Computed values

compound  system  functional  remark  relative energy (wurtzite phase = 0) [meV per formula unit]
Al0.75Sc0.25N in the rock salt phase with compensating vacancies on both sublattices, 2.08% of the cation sites and 2.08% of the N sites  stress-free, one quasi-random Al35Sc12N47 cell  r2SCAN  the same calculation in r2SCAN+rVV10 missed its lab check  161.6
B1-phase GaN with Zn occupying 8.33% and Ge occupying 8.33% of cation sites  stress-free, one quasi-random Ga40Zn4Ge4N48 cell  PBEsol  the same calculation in r2SCAN+rVV10 missed its lab check  801.7